Calculated properties

slab model of the monoclinic ZrO<sub>2</sub> (-101) surface (P21/c, free-standing, 8 cation layers), 2×1 cell, bare; r2SCAN+rVV10 (remark: not checked against measurements); σ<sub>surf</sub> along the 10.47 Å cell vector (tension-positive convention) -3.54 N/m; surface stress τ transverse to the 10.47 Å unit-cell edge (τ > 0 tensile) 1.67 N/m; shear surface stress along the 10.47 Å cell edge (absolute value) 0.03 N/m